Simulation summary

DD-PBE0 on HSE06 geometries gives an Ag_{Si} center in 3C-SiC (3C polytype, charge -1, spin 1, about C3v symmetry, nucleus: Si with 4 C at 1.81 to 1.90 Å, 3.8 Å from the atom with the most spin, mean of 3 alike) a net spin on the atom (in its Voronoi cell) of 0.008 electrons.

HSE06 hybrid DFT predicts that interstitial O in a non-crystalline In-Ga-Zn mixed oxide (In:Ga:Zn = 5:1:6 by moles of metal) (site stable as a peroxide at charge 0, O coordinated by Zn (1.97 Å) and Zn (1.99 Å), its partner O by In (2.15 Å) and In (2.24 Å)) (remark: a learned potential made the glass; not checked against measurements, and a related check on crystals missed; one site in one model; includes a lasting rearrangement of the glass) has a transition level above valence band (0/-2) of 1.61 eV.

r2SCAN with HSE06 band edges predicts that a Cr_{Si} center in Si2CN4 [Aea2, orthorhombic] (remark: this method missed its lab check on levels) has a zero phonon line (hole capture at charge -1) of 2.97 eV, a relaxation energy (hole capture at charge -1) of 0.98 eV, a mean phonon energy (hole capture at charge -1) of 94 meV, a classical barrier to nonradiative capture (hole capture at charge -1) of 1.01 eV and an emission width at 300 K (hole capture at charge -1) of 0.73 eV.

HISS + transition-state theory with a kT/h prefactor gives an N vacancy near the interface of HfO2 on GaN(0001) (0.9 Å into the GaN from interface 2, the N face, (000-1), of GaN against HfO2, total charge +2, reaction: H in the N vacancy → the vacancy + H on a nearby anion) (remark: one path at one site in one model; not checked against measurements) a log10 of the zero-point-corrected forward rate per second (at 125 °C) of -16.6 and a log10 of the zero-point-corrected forward rate per second (at 400 °C) of -4.3.

ωB97M-V/SMD//B3LYP-D4 with 12 explicit outer waters predicts that aqueous [Cr(HSO4)(H2O)5]²⁺ (octahedral, quartet, ligand bound by 1 sulfuryl O, protonated at sulfuryl O; ligand, in any protonation state: sulfate) has a total intrinsic atomic orbital charge on the outer waters of 0.98 e.

r2SCAN meta-GGA gives vanadium replacing aluminum in Ga7AlAs8 [F-43m, cubic] (alloy with an ordered atomic arrangement) a distance from the V atom to its nearest neighbour, As (charge 0) of 2.46 Å, a displacement of the V atom from the lattice site (charge 0) of 0.04 Å, a distance from the V atom to its nearest neighbour, As (charge -1) of 2.47 Å and a displacement of the V atom from the lattice site (charge -1) of 0.10 Å.

ωB97M-V//ωB97X-D3(BJ) gives the gas-phase dissociative ionization e⁻ + MnEt(CO)5 → Mn(CO)5 + C2H5⁺ + 2 e⁻ (remark: not checked against measurements) a thermochemical threshold energy at 0 K of 9.82 eV.

RPBE gives diffusion of the interstitial N along the coincidence interface of tetragonal WSi2(110) with Ta-terminated WC-type TaN(0001) (4:9 supercell match, relative rotation 0.2°, with the strain (3.1% and 2.3%) applied to TaN) (remark: the same calculation in r2SCAN missed its lab check; an idealized interface) a migration barrier (along [-111]) of 2.26 eV, a migration barrier (in the plane, perpendicular to [-111]) of 2.40 eV, a migration barrier in the easiest direction minus the bulk's of 1.44 eV and a migration barrier in the easiest direction minus the bulk's, plus the segregation energy of -2.51 eV.

HSE06 on r2SCAN geometries gives an O atom (bonded to 2 In, 1 Ga and 1 Zn; 2.88 Å from the defect) at an O vacancy (charge 0; the missing O was bonded to 1 In and 2 Ga; nearest metals Ga at 1.6 Å, In at 1.7 Å, Ga at 2.2 Å, Zn at 2.9 Å and In at 3.1 Å) in amorphous mixed oxide of indium, gallium and zinc in the atomic proportions 2:3:1 (remark: such values missed their lab check; a learned potential made the glass; the sign means little, as η is near 1) a quadrupole coupling C_Q of ¹⁷O of 2.18 MHz.

r2SCAN on r2SCAN+rVV10 geometries gives a C atom (bonded to 2 O and C) of intact adsorbed acetic acid on hydroxylated m-HfO2(-111) surface with terminal OH, bridging OH and H2O coverages of 2.3, 2.3 and 2.3 nm⁻² (at a coverage of 0.76/nm²) (remark: at best metastable, as a reacted form is lower; less sure, as electrons probably drifted into a level that the hole pulls down) a Bader charge of C (with the core hole, counting its charge) of 0.43 e and an adsorbate's gain of Bader electrons with the core hole (which overstates the charge transfer) of 0.30.

HISS predicts that S on O's site in HfZrO4 [Pc] (on the O site with 2 Hf + 2 Zr neighbours at a mean 2.19 Å, net spin 0 μB at charge +4 and 1 μB at charge +3, in a metastable form at charge +3) (remark: it has rearranged away from the named sites; one charge is never the lowest (negative U); the carrier changes its orbital on the way; one vibration describes it poorly; an unsure charge correction; other motions may carry the capture; such barriers missed their lab check, and real ones can be far lower) has a Marcus capture barrier (electron capture at charge +4) of 0.00 eV.

ωB97M-V/C-PCM//B3LYP-D4 predicts that the reaction of In(OH)2(H2O)–NHIn(OH)2(H2O) (model compound for InN) with HF and the H3O⁺ ion that cleaves the In–N linkage in water (3 additional explicit water molecules, 1 M preassociated etchant, incoming ligand binds to the metal first) (remark: this method missed its lab check; the metal has fewer neighbors than in many solids, so may react far more easily than its film; the metal may hold too few waters; ωB97M-V's barriers on metals are below measured ones; forms with a further bridge, which can be much lower, were left out) has a Gibbs energy barrier at 25 °C (largest rise from the reactants or any minimum reached first) of 94.5 kJ/mol and a log10 of the Eyring rate per bond in s⁻¹ (25 °C, 1 mol/L of preassociated etchant) of -3.8.

r2SCAN meta-GGA gives an O atom (bonded to 1 In and 2 Ga; 3.06 Å from the defect) at an O vacancy holding two H (charge +2; as one H on metal and a hydroxyl; the missing O was bonded to 3 Ga; nearest metals Ga at 1.8 Å, Ga at 2.1 Å, Ga at 2.1 Å, Ga at 3.1 Å and Ga at 3.6 Å) in non-crystalline In-Ga oxide of metal composition In:Ga = 1:5 (remark: such values missed their lab check; a learned potential made the glass) a quadrupole coupling C_Q of ¹⁷O of 5.45 MHz and a field-gradient asymmetry η of 0.31.

PBE0-D3(BJ) on r2SCAN+rVV10 geometries predicts that one HCl molecule in amorphous GeSe2 (at one cell's lowest site, centred 1.82 Å from the nearest atom of the undisturbed glass, closest contact H to Se 2.30 Å) (remark: not checked against measurements; a learned potential made the glass; counted from a lower form of the glass) has a solution energy (from the free gas, negative if bound) of -0.46 eV.

r2SCAN+rVV10 predicts that the etch step (*Ge)(*GeH)2Ge• + CH2F2(g) → (*Ge)(*GeH)2GeF + CH2F(g) (the dangling bond taking F from CH2F2) on Ge(110) with a single hydrogen atom chemisorbed on each first-layer germanium atom (simulation box with 1.36 nm² in-plane area) has a change in the cell's outward dipole (at the transition state, from the surface before the step) of 0.13 e Å, a Hirshfeld charge of the reacting Ge atom (at the transition state) of 0.10 e, a Hirshfeld charge of the reacting C atom (at the transition state) of 0.10 e, a Hirshfeld charge of the reacting F atom (at the transition state) of -0.19 e and a change in the cell's outward dipole (after the step, with any gaseous product gone, from the surface before the step) of -0.14 e Å.

HSE06 ΔSCF on r2SCAN+rVV10 geometries gives a Y atom (bonded to 15 C, and to O of the surface) of intact adsorbed Y(EtCp)3 on α-cristobalite SiO2(101) with 4.9 single silanols per nm² (coverage 0.61 per nm²) (remark: its lab check passed, but had no case like this; its calibration, in a metal, may not carry over; less sure for a transition metal in a compound) a core-level Y 3d5/2 binding energy (from the vacuum level of the adsorbate-free surface, calibrated to one measured line) of 162.09 eV.

HSE06 hybrid DFT predicts that boron-site zinc in c-BN (charge 0, spin 1/2, about C3v symmetry, nucleus: B with 4 N at 1.50 to 1.58 Å, 3.19 Å from the atom with the most spin, mean of 6 alike) (remark: in a test radical the isotropic part was over 25% off the all-electron value) has a principal ¹¹B hyperfine value (smallest in size) of -1.36 MHz, a principal ¹¹B hyperfine value (middle in size) of -2.30 MHz, a principal ¹¹B hyperfine value (largest in size) of -2.87 MHz and a core-polarization part of the isotropic ¹¹B hyperfine coupling of 0.15 MHz.

BEEF-vdW on rev-vdW-DF2 geometries predicts that an ordered monolayer of the amine C8H19N (R-NH2 → RNH2*, R = octyl) on bare wurtzite ZnO(10-10) (surface density 2.98 molecules per nm², 1 in each cell) (remark: not checked against measurements) has a reaction energy per molecule (from the uncoated surface and the gas, negative if favourable) of -1.67 eV.

ωB97X-D3(BJ) gives the reactant complex of the gas-phase ligand exchange Pt(acac)2 + Al(CH3)2Cl → Pt(acac)Cl + Al(acac)(CH3)2 (singlet; acac: acetylacetonate) a Pt-O distance (bond that the reaction breaks) of 2.00 Å, a Pt-O Mayer bond order (bond that the reaction breaks) of 1.00, a Al-Cl distance (bond that the reaction breaks) of 2.18 Å, a Al-Cl Mayer bond order (bond that the reaction breaks) of 0.97, a Pt-Cl distance (bond that the reaction forms) of 4.71 Å and a Pt-Cl Mayer bond order (bond that the reaction forms) of 0.00.

HSE06 hybrid DFT predicts that N in place of O near the interface of amorphous SiO2 atop amorphous InGaZnO4 in model 2 (z = 3.5 Å into amorphous InGaZnO4, with z = 0 at interface 1) (remark: one site in one model; one charge is only metastable; the defect moves or rebonds away from this site; includes a wider rearrangement of the stack; an unsure charge correction; this method missed its lab check) has a transition level above valence band of amorphous InGaZnO4 (+6/+5) of -1.66 eV.

optB86b-vdW on r2SCAN geometries predicts that interstitial Mg in MoN [Pnma] (remark: not checked against measurements; the perfect host can distort, which makes this less sure) has a solution energy (against bulk Mg) of 7.00 eV.

rev-vdW-DF2 predicts that the band of the Hf-Cl stretch of Cl bonded to Hf (one mode per cell) at the reacting site before the step HfCl3* → HfCl2* + Cl* (earlier: HfCl4 dissociates at its bond to Cl) on ZrO2(-111) (monoclinic, clean surface) (computational cell 1.3 nm² in area) (remark: not checked against measurements) has an infrared intensity (per cell, field normal to the surface) of 24 km/mol.

r2SCAN meta-GGA predicts that the B_{Ga}–N_{i} center in hexagonal GaN (charge +3, atom: B with 3 N at 1.45 to 1.47 Å, part of the defect) has a Bader charge of B (ground state) of 2.21 e.

harmonic transition-state theory on RPBE//rev-vdW-DF2 predicts that NH3* → NH2* + H* on Ru(0001) precovered with 9.8 CO/nm² (slab area 1.02 × 10⁻¹⁴ cm² per cell) (remark: any barrier to entering the layer is left out) has a log10 of the reaction probability per collision from the gas (300 °C, if the layer doesn't block it) of -11.4.

LC-ωPBE predicts that a Ge dangling bond (backed by two Si and one Ge) near the interface of SiO2 on relaxed Si0.25Ge0.75(001) (1.4 Å into the Si0.25Ge0.75 from interface 1, total charge 0, reaction: Ge• + HCl → Ge-Cl + H) (remark: one path at one site in one model; the released atom ends up bonded, not free; not checked against measurements) has a forward barrier of 1.29 eV, a reverse barrier of 1.37 eV and a reaction energy (final less initial state) of -0.08 eV.

DD-r2SCAN gives a Li_{Al} center in α-Al2O3 (net spin moment: 1 μB for charge -1, 0 μB for charge -2) (remark: such values missed their lab check) a vertical emission energy if radiative (electron capture at charge -1) of 5.90 eV, a vertical photoionization energy (electron release from charge -2) of 9.17 eV, a vertical emission energy if radiative (hole capture at charge -2) of 0.98 eV and a vertical photoionization energy (hole release from charge -1) of 4.25 eV.

rev-vdW-DF2 gives the reaction CHC* → C2* + H* on Al-terminated D023-ZrAl3(110) (remark: not checked against measurements) a reaction energy (each species adsorbed separately) of 0.36 eV.

r2SCAN meta-GGA predicts that Ga on In's site next to a vacancy of In in bixbyite In2O3 [Ia-3] (on the In site with 6 O neighbours at a mean 2.19 Å and the In site with 6 O neighbours at a mean 2.19 Å, net spin 2 μB at charge +1 and 1 μB at charge 0) (remark: the same atoms are lower as another defect; such values missed their lab check) has a relaxation energy (charge +1, from the geometry of charge 0) of 0.38 eV, a Huang Rhys factor (charge +1, from the geometry of charge 0) of 8.5, an effective phonon energy (charge +1, along the +1/0 configuration coordinate) of 30 meV, a relaxation energy (charge 0, from the geometry of charge +1) of 0.44 eV, a Huang Rhys factor (charge 0, from the geometry of charge +1) of 9.6 and an effective phonon energy (charge 0, along the +1/0 configuration coordinate) of 34 meV.

RPBE on rescaled r2SCAN geometries gives Cl_{i} migration in VN [P-6m2, hexagonal] (stable configuration: substitutional Cl on the N sublattice plus the ejected N atom) (remark: not checked against measurements; the lowest interstitial has a host atom off its site, which may take a high barrier to reach; in the undisturbed crystal it would dissolve less, bind to vacancies much more strongly and perhaps move faster; the small cell strains the interstitial, raising its energy; the small cell strains the saddle, raising its energy; a lower path may have been missed) a migration barrier for diffusion in three dimensions (without zero-point energy) of 4.84 eV and a migration barrier for diffusion in three dimensions (with zero-point energy from r2SCAN) of 4.82 eV.

r2SCAN+rVV10 gives one Sr atom on a perfect, vacancy-free 1H-MoS2 ML sheet (freestanding) (remark: this method missed its lab check) an energy relative to bulk Sr (at its deepest site) of 0.22 eV.

RPBE gives InAs [F-43m, cubic] ((111)[11-2] shear with a fixed superimposed hydrostatic pressure of 8 GPa, other stresses relaxed to their hydrostatic values, stress and strain in excess of the hydrostatic preload) (remark: not checked against measurements) an ideal shear strength (first peak of the true stress) of 2.11 GPa and an engineering shear strain at the peak stress of 24.5 %.

PBEsol ΔSCF on r2SCAN+rVV10 geometries predicts that a surface As atom (bonded to 3 Ga, and to Si of the adsorbate; 0.4 Å below the adsorbate-free surface's top heavy atom) beside reacted Si2Cl6 (split into Cl5Si2 (on As) and Cl (on Ga)) on bare GaAs (110) substrate (at a coverage of 0.74/nm²) (remark: its lab check passed, but had no case like this; other products may be lower) has a core-level As 3d5/2 binding-energy shift (relative to the substrate's own line) of 0.45 eV.